formula & symmetry & system & theory & ΔE relative to the C222 ordered structure (67% unlike pairs) [meV/atom] \\
\hline
SnSi2O6 & C222 & C222 atomic arrangement with 33% mixed pairs & SevenNet-0 (machine-learned potential) & 24.05 \\